Computed values

| Crystal | Theory | Perpendicular height of titanium measured from the outermost atoms of the clean surface [angstrom] | Ti offset from the lattice site [angstrom] | Shortest d(Ti–Cu) [angstrom] | Shortest d(Ti–Al) [angstrom] | AIM atomic charge q_Ti [e] | Maximum displacement of the host atoms [angstrom] |
|---|---|---|---|---|---|---|---|
| substitutional Ti on one Al site 4.7 Å below the Al-terminated θ-CuAl2(001) surface | rev-vdW-DF2 | -4.70 | 0.13 | 2.64 | 2.72 | 1.00 | 0.16 |